First-principles data

HSE06 hybrid DFT predicts that a pair made of W substituting for Hf and La substituting for Hf (W_Hf–La_Hf) in ordered Hf0.5Zr0.5O2 [Pc, monoclinic] (polar orthorhombic phase, Hf and Zr in alternate (001) planes, charge -2, spin 3/2, about C1 symmetry, nucleus: Hf with 7 O at 2.03 to 2.28 Å, 3.78 Å from the atom with the most spin) (remark: hardly checked against measurements for such a metal; the isotropic part lacks core polarization) has an isotropic ¹⁷⁷Hf hyperfine coupling a of 1.74 MHz and an axial ¹⁷⁷Hf hyperfine coupling b (A∥ = a + 2b) of -0.12 MHz.
r²SCAN on HSE06 geometries predicts that a pair made of Y substituting for Hf and W substituting for Hf (Y_Hf–W_Hf) in monoclinic HfO2 [P21/c, monoclinic] (charge -1, spin 1, about C1 symmetry, nucleus: Hf with 7 O at 2.00 to 2.29 Å, 3.4 Å from the atom with the most spin) (remark: hardly checked against measurements for such a metal; the isotropic part lacks core polarization) has an isotropic ¹⁷⁷Hf hyperfine coupling a of 3.66 MHz and an axial ¹⁷⁷Hf hyperfine coupling b (A∥ = a + 2b) of 0.39 MHz.